DFT results

- amorphous La2O3, one He atom, at one cell's lowest site, centred 2.8 Å from the nearest atom of the undisturbed glass, closest contact He to La 2.82 Å, at rest: r2SCAN+rVV10 (remark: a learned potential made the glass) Bader charge of He -0.03 e, largest displacement of an atom of the glass 0.03 Å, strain energy of the glass 0.00 eV